DFT results

## NaBiS2 (R-3m), (11-20) surface, 12.0 Å film
DFT (PBEsol) results
ionization potential: 4.79 eV

## ordered CdZnSi0.5Ge0.5S4 (C2/m, No. 12)
PET-MAD-S 1.6+D3(BJ) (machine-learned potential) results
bulk modulus B_0: 84 GPa